Simulation summary

When CaWO3 (space group Pm-3m, cubic) is calculated with r2SCAN, the VRH Poisson's ratio is 0.381, the longitudinal acoustic velocity (polycrystalline average) is 6.300 km/s, the v_t (polycrystal) is 2.766 km/s and the θ_D^el is 402.5 K.
We ran PBEsol on ordered Ga0.5Al0.5N (space group I41/amd, tetragonal) and found that its E − E(P2/m) is 1.05 meV/atom.
When fluorite-type PtGa2 (space group Fm-3m) (on the lattice of PtAl2) is calculated with LDA, the bulk elastic modulus is 143 GPa.
When ordered Hf0.25Zr0.75N (space group P-3m1, trigonal) (ordered P-3m1 structure with 12% unlike-atom pairs) is calculated with PET-OMAD-S (machine-learned potential), the relative energy E_rel (reference: P-6m2 ordering) is 1.489 meV/atom.
We ran r2SCAN+rVV10 on HfTiO4 (space group Pmmn) and found that its average volume per atom is 10 A^3/atom.
We ran HSE06@PBE on ordered In0.5Ga0.5S0.25Se0.75 (space group P3m1, trigonal) ((0001) biaxial strain, ε = +2.4%) and found that its computed direct band gap is 0.671 eV.
We ran PBE on ordered Sc0.6Al0.4N (space group R-3m, rhombohedral) ((0001) biaxial strain, ε = +1.6%) and found that its electron band mass is 0.35 mₑ.
When ordered Si0.5Sn0.5 (space group Fm-3m, cubic) is calculated with PBEsol, the average volume per atom is 22 A^3/atom.
We ran PBEsol on Nb2Mo5 (space group Fmmm) (-2% uniaxial strain along [100]) and found that its D(E) averaged from about 0.2 eV below to about 0.2 eV above E_F is 0.526 states/eV per atom, its E(ε) − E(0) is 7.685 meV/atom and its uniaxial normal stress (compression negative) is -7.633 GPa.
We ran PBEsol on BaCuTiO4 (space group I4mm, tetragonal) (under an applied pressure of 2 GPa) and found that its relative volume change is -1.305 %.
When ZnSnO3 (zinc metastannate) (space group C2/m, monoclinic) is calculated with MACE-MPA-0 (machine-learned potential), the G_Hill is 46.15 GPa, the isotropic Young's modulus in the Voigt–Reuss–Hill (VRH) scheme is 122.8 GPa, the VRH Poisson's ratio is 0.331, the longitudinal acoustic velocity (polycrystalline average) is 5.498 km/s, the v_t (polycrystal) is 2.764 km/s and the θ_D^el is 394.9 K.
We ran r2SCAN on HfSiO4 (space group F-43m) and found that its electron band mass is 0.64 mₑ.
We ran RPBE on SnZrGe2 (space group P-4m2, tetragonal) (remark: without LO-TO splitting) and found that its maximum zone-center phonon frequency (no LO-TO splitting) is 217 cm-1.
When Ca3AsSb (space group Pmm2) is calculated with PBE (remark: doubtful), the hole eff. mass (directional harmonic avg.) is 0.677 mₑ.
When GeSi2O6 (space group C2, monoclinic) is calculated with PET-OMat-S (machine-learned potential), the average volume per atom is 14 A^3/atom.
When CoAl (cobalt aluminide) (space group P213, cubic) is calculated with PBEsol, the D(E) averaged from about 0.2 eV below to about 0.2 eV above E_F is 0.819 states/eV per atom.
We ran LDA on ordered CdS0.5Se0.5 (space group R-3m, rhombohedral) and found that its enthalpy of formation is -0.6 eV/atom.
We ran LDA on ordered W0.5Mo0.5PBr (space group P-6m2, hexagonal) (under an applied pressure of 2 GPa) and found that its D(E) averaged from about 0.2 eV below to about 0.2 eV above E_F is 0.845 states/eV per atom.
When ε-Cu3Sn (space group Pmmn, orthorhombic) ((001) biaxial strain, ε = +1.5%) is calculated with LDA, the maximum distance from Cu to its first-shell neighbors is 2.861 Å and the perpendicular strain ε_⊥ along the (001) normal is -2.071 %.
We ran PBEsol on alpha-lithium aluminate (space group R-3m, rhombohedral) (remark: without LO-TO splitting) and found that its maximum zone-center phonon frequency (no LO-TO splitting) is 714 cm-1.
We ran PBE on ordered In0.5Ga0.5BN2 (space group P-42m, tetragonal) and found that its static dielectric constant is 15.
When TiPd4AuZn2 (space group R-3m, rhombohedral) is calculated with r2SCAN+SOC, the D(E) averaged from about 0.2 eV below to about 0.2 eV above E_F is 0.563 states/eV per atom.
We ran LDA on ordered W0.5Mo1.5N (space group P-4m2, tetragonal) (ordered P-4m2 structure with 50% unlike-atom pairs) and found that its computed bandgap energy is 0.0 eV.
We ran HSE06 on a 2D sheet of GeSb2Se2Te2 (remark: doubtful: the k-points may have missed a band edge, or a crossing of bands) and found that its IP is 5.3 eV.